Simulation summary

Bi on Cu sites at the Σ9 (221)[11̄0] STGB in fcc Cu, one Bi atom per 0.39 nm² of boundary, pulled along its normal at 0 K with the lateral lattice held, 80-site bicrystal 5.1 Å across at its narrowest with boundaries 12 Å apart, strain counted from the clean bicrystal's length, tension positive by DFT-r2SCAN => σn at ε = 0% -5.8 GPa, σn at ε = 6% 3.7 GPa, σn at ε = 9% 7.7 GPa, σn at ε = 12% 9.9 GPa, σn at ε = 13.5% 10.0 GPa, σn at ε = 14.25% 10.0 GPa